DFT results

Compound; Symmetry; System; Method; Remark; Result
α-alumina; -; Al-site Ir, lowest-energy structure taken separately for each charge; r²SCAN; "the supercell may bias an open shell's anisotropy; not checked against measurements"; "slope of the formation energy with tensile biaxial strain in the (001) plane (charge +1, Fermi level at the valence band top) -99 meV/%; slope of the formation energy with tensile strain under uniaxial stress along [100] (charge +1, Fermi level at the valence band top) -35 meV/%"
beta-Ga2O3; C2/m; Li on Ga's site, in its lowest form at each charge; HSEsol; "the supercell may bias an open shell's anisotropy; not checked against measurements"; "slope of the formation energy with tensile biaxial strain in the (001) plane (charge 0) -73 meV/%; slope of the formation energy with tensile strain under uniaxial stress along [100] (charge 0) -47 meV/%"
monoclinic hafnium oxide; P21/c, #14; O-site vacancy complexed with Hf-site W, lowest-energy structure taken separately for each charge; r²SCAN; "the supercell may bias an open shell's anisotropy; not checked against measurements"; "slope of the formation energy with tensile biaxial strain in the (001) plane (charge -1, Fermi level at the valence band top) 13 meV/%; slope of the formation energy with tensile strain under uniaxial stress along [100] (charge -1, Fermi level at the valence band top) -63 meV/%"
beta-silicon nitride; -; Si-site P complexed with Si-site C, lowest-energy structure taken separately for each charge; DD-r2SCAN; "the supercell may bias an open shell's anisotropy; not checked against measurements"; "slope of the formation energy with tensile biaxial strain in the (001) plane (charge 0) 339 meV/%; slope of the formation energy with tensile strain under uniaxial stress along [100] (charge 0, minimum over orientations) 75 meV/%; slope of the formation energy with tensile strain under uniaxial stress along [100] (charge 0, maximum over orientations) 135 meV/%"
IGZO; P2/m, #10; Ga-site Co, ordered cations, ground-state configuration in each charge state; HSE; "the supercell may bias an open shell's anisotropy; not checked against measurements"; "slope of the formation energy with tensile biaxial strain in the (001) plane (charge -1, Fermi level at the valence band top) -96 meV/%; slope of the formation energy with tensile strain under uniaxial stress along [100] (charge -1, Fermi level at the valence band top) -12 meV/%"